- Cl atom elimination from TiCl4 upon gas-phase electron capture to leave the TiCl3⁻ anion: CCSD(T)//ωB97X-D3(BJ) (remark: not checked against measurements; a large triples correction) thermochemical threshold energy at 0 K 2.00 eV
- aqueous conversion of [MoO2(C3H4O3)(OH)(H2O)]⁻ (octahedral, singlet, ligand bound by 1 alcohol O and 1 carboxyl O) to [MoO2(C3H4O3)(OH)]⁻ (trigonal bipyramidal, singlet, ligand bound by 1 alcohol O and 1 carboxyl O), balanced by liquid water; ligand, in any protonation state: L-lactate: ωB97M-V/SMD//B3LYP-D4 with 12 explicit outer waters and a learned potential's vibrations (remark: not checked against measurements; unsure by about 10 kJ/mol) standard Gibbs energy change at 25 °C 12.0 kJ/mol
- unimolecular decomposition HCS⁻ → S + CH⁻ in vacuum: ωB97M-V//ωB97X-D3(BJ) (remark: not checked against measurements) dissociation energy at 0 K 5.70 eV
- Si (elemental silicon) in Fd-3m, Pt_Si at the 30° Shockley partial, Burgers vector 1/6⟨112⟩, line along ⟨110⟩, glide plane (111), core structure: glide set, with its core atoms paired along the line, one defect per 15.4 Å of line: dielectric-dependent r2SCAN hybrid on r2SCAN geometries (remark: the same calculation in r2SCAN missed its lab check) binding energy to the dislocation (positive if they attract, charge 0) 1.10 eV
- m-hafnium(IV) oxide, zirconium replacing hafnium complexed with hydrogen in an interstitial position, total magnetic moment 1 μB for q = 0 and 0 μB for q = -1, metastable configuration at q = -1: r²SCAN (remark: one charge is never the lowest (negative U); one charge would lose its carrier to a band; such barriers missed their lab check, and real ones can be far lower) classical capture barrier from the configuration-coordinate curves (electron capture at charge 0) 0.18 eV
- single Ru adatom at an A step (with a square microfacet), with Al in every third site of its edge, of Ru(0001): transition-state theory on PBEsol (remark: the same calculation in r2SCAN+rVV10 missed its lab check on barriers; the added element's arrangement is assumed; the prefactor is assumed, and may be tenfold off) rate per path of descending the step by exchange (25 °C) 14000 s⁻¹, rate per path of descending the step by exchange (100 °C) 670000 s⁻¹, rate per path of descending the step by exchange (250 °C) 5.5e+07 s⁻¹, rate per path of descending the step by exchange (400 °C) 6.4e+08 s⁻¹
- the aqueous cleavage of the Si-O bond of SiF2-O in the ring SiF2O(SiH2O) (a cluster model of strained SiO2) by water, 3 further explicit waters, in pure water, associative path: PBE0-D3(BJ)/SMD//B3LYP-D4 (remark: this method missed its lab check; rough, as its top isn't a saddle) Gibbs energy barrier at 25 °C (largest rise from the reactants or any minimum reached first) 23.9 kJ/mol, log10 of the Eyring rate per bond in s⁻¹ (25 °C, in pure water) 8.6
- amorphous In-Zn oxide (In:Zn = 1:2), H atom (neighbours Zn at 1.64 Å (which has 3 O), Zn at 1.73 Å (3 O); nearest O at 2.65 and 2.77 Å) at an O vacancy holding one H (charge 0; as H on metal; the missing O was bonded to 1 In and 3 Zn; nearest metals Zn at 2.0 Å, Zn at 2.2 Å, Zn at 2.3 Å, In at 2.4 Å and Zn at 2.7 Å): HSE06 on r2SCAN geometries (remark: not checked against measurements; a learned potential made the glass; it may ionize in a larger cell; this form is never the stable one in HSE06) isotropic ¹H hyperfine coupling 25 MHz, principal ¹H hyperfine value (smallest in size) 21.2 MHz, principal ¹H hyperfine value (middle in size) 21.5 MHz, principal ¹H hyperfine value (largest in size) 32.2 MHz
- 4H-SiC in P63mc, Sr on Si's site, 4H polytype, quasi-cubic (k) Si site, charge -2, no free-carrier scattering, averaged over directions: r2SCAN + T-matrix and Boltzmann transport (remark: this method missed its lab check on dopants that give free carriers; the defect's scattering is probably a little low; may not be converged in the phonon mesh) lattice thermal conductivity at 300 K (1e17 defects/cm³) 424 W/(m K), lattice thermal conductivity at 300 K (1e18 defects/cm³) 400 W/(m K), lattice thermal conductivity at 300 K (1e19 defects/cm³) 308 W/(m K), lattice thermal conductivity at 300 K (1e20 defects/cm³) 143 W/(m K)
- H out-diffusion at Si-terminated Mo3Si(110), H coverage 1.5 nm⁻², lowest-energy subsurface site (depth ≤ 2.15 Å) → lowest-energy adsorption site: RPBE on rescaled rev-vdW-DF2 geometries (remark: not checked against measurements) overall barrier (without zero-point energy) 0.13 eV
- reaction Al(CH3CH(CH2)CH3)(N(CH3)2)* → Al(CH3CH(CH2)CH3)* + N(CH3)2* on Al-terminated γ-TiAl(110): RPBE//rev-vdW-DF2 activation barrier from the adsorbed reactant 0.62 eV
- the reaction Si2H6* → 2 SiH3* on Rh(111) precovered with 4.0 Cl per nm², 1.01 nm² cell: rev-vdW-DF2 (remark: this method missed its lab check on clean surfaces' barriers; an adsorbed state may be short-lived; the path may rise further; only an estimate, as no saddle converged; further bonds break past the saddle) reverse activation barrier from the separately adsorbed products 3.37 eV